First-principles data

formula	symmetry	system	functional	result
ZrSi2O6	C222	+4.5% biaxial strain in the (001) plane	DFT-PBE	lattice constant a 5.445 Å; lattice constant b 10.42 Å; lattice constant c 5.681 Å; density 2.507 g/cm³; mean distance to the nearest neighbour 1.679 Å; shortest distance from O to its first shell of neighbours 1.641 Å
WHfS$_4$	P2$_1$/m, No. 11	under 6 GPa pressure	PBE+D3(BJ)	lattice constant a 5.837 Å; lattice constant b 3.339 Å; lattice constant c 11.16 Å; density 7.584 g/cm³; mean distance to the nearest neighbour 2.437 Å; mean distance from the Hf site to its 8 nearest neighbours 2.692 Å
ErCr$_6$Sn$_6$	Cmmm, No. 65	-	DFT-PBE	lattice constant a 5.675 Å; lattice constant b 9.392 Å; lattice constant c 9.123 Å
In$_3$AlN$_4$	Pc, No. 7	-1% isotropic strain within the (001) plane	DFT-r2SCAN	lattice constant a 5.498 Å; lattice constant b 6.822 Å; lattice constant c 5.965 Å; density 6.346 g/cm³; mean distance to the nearest neighbour 2.010 Å; shortest distance from In to its first shell of neighbours 2.111 Å
NbVMoO$_8$	Cm, No. 8	uniaxial [001] strain of +2%	DFT-r2SCAN	lattice constant a 19.93 Å; lattice constant b 3.721 Å; lattice constant c 4.041 Å; density 4.075 g/cm³; mean distance to the nearest neighbour 1.776 Å; shortest distance from V to its first shell of neighbours 1.604 Å
LuBiTi$_2$O$_6$	P4/mmm, No. 123	under 4 GPa pressure	DFT (LDA)	lattice constant a 3.794 Å; lattice constant c 7.768 Å; density 8.551 g/cm³; mean distance to the nearest neighbour 2.046 Å; shortest distance from O to its first shell of neighbours 1.874 Å; longest distance from O to its first shell of neighbours 2.010 Å
PdNiSi2	Pmc21	-	DFT-PBE	lattice constant a 3.399 Å; lattice constant b 5.928 Å; lattice constant c 5.409 Å; density 6.742 g/cm³; mean distance to the nearest neighbour 2.348 Å
TaNb$_3$O$_8$	Cmmm, No. 65	-	DFT-PBEsol	lattice constant a 6.949 Å; lattice constant b 6.962 Å; lattice constant c 5.785 Å; density 6.973 g/cm³; mean distance to the nearest neighbour 2.009 Å; shortest distance from O to its first shell of neighbours 1.992 Å